Computed values

G0W0@ωB97X-D3(BJ)//ωB97X-D3(BJ) predicts that gaseous GeCl4(py) (name: tetrachloro(pyridine)germanium) (remark: not checked against measurements) has a binding energy of occupied level 25, counted from the highest, with levels of like energy grouped of 26.1 eV and a binding energy of occupied level 26, counted from the highest, with levels of like energy grouped of 30.1 eV.